Simulation summary

CsBa2 (P63/mmc) / PW91 / formation enthalpy 0.1 eV/atom
titanium monosilicide (Cmmm) / PBE / average DOS within approximately ±0.2 eV of the Fermi level 0.566 states/eV per atom
SmPd2Zn2 (I4/mmm) / PBEsol / calculated electronic band gap 0.0 eV
SrPbHfTiO6 (I-4) / LDA / atomic volume 12 Å^3/atom
LN-type zinc tin trioxide / PBE / CBM effective mass 0.16 m_0
NbMoSi4 (Cmme) / PET-OMAD-S (machine-learned potential) / Hill shear modulus 130.1 GPa / Young's modulus (Voigt–Reuss–Hill average) 313.9 GPa / νH 0.206 / longitudinal acoustic velocity (polycrystalline average) 7.639 km s⁻¹ / transverse acoustic velocity vT in polycrystalline form 4.648 km s⁻¹ / θD^el 636.7 K
SrCaZrTiO6 (P-421m) / LDA / energy relative to the I-4 ordering 4.187 meV atom⁻¹
In3Al2BN6 (P31m) / PET-OMat-S (machine-learned potential) / atomic volume 12 Å^3/atom
PbSnBr4 (R-3m) / HSE06 / calculated electronic band gap 2.9 eV
LiAgIn2S4 (I-4) / PET-OMat-S (machine-learned potential) / formation enthalpy -0.7 eV/atom
Co3NiCu3Zn (P-6m2) / MACE-MPA-0 (machine-learned potential) / formation enthalpy 0.1 eV/atom
BST 50/50 (P4/mmm) / HSE06 / calculated electronic band gap 3.1 eV; vs experimental value: Ba0.5Sr0.5TiO3 (alloy, Pm-3m): optical gap 3.96 eV (film)
SrPbCl4 (P4/nmm) / LAK (remark: doubtful: it includes the strain energy of another functional's geometry) / formation enthalpy -2.1 eV/atom
NaGaSSe (P3m1) / PBE+D3(BJ) / formation enthalpy -0.3 eV/atom
delta′-NbN (P63/mmc) / PBE / average DOS within approximately ±0.2 eV of the Fermi level 0.205 states/eV per atom / mean Fermi speed 4.468 10⁵ m/s
Sr2HfGeO6 (Fm-3m), lattice parameters set to Sr2HfSnO6 values / r2SCAN+rVV10 / CBM effective mass 0.36 m_0